DFT-PBEsol predicts that the band of the Si-O stretch of O bonded to Hf and Si (mixed with the bend of OH bonded to Hf and Si; the higher in wavenumber of 2 such; one mode per cell) at the reacting site after the step O-H* + O-Hf(OH)3* → (O)2Hf(OH)2* + H2O (earlier: HfCl4 binds at O-H and loses Cl as HCl, then H2O replaces the grafted group's Cl with OH, releasing HCl (three times)) on amorphous SiO2 with 4.1 OH per nm² (1.5 nm² cell) (remark: not checked against measurements; one small patch, and a learned potential made the glass; the product may have lower forms) has an absolute IR intensity A per cell (E-field perpendicular to the surface) of 300 km/mol.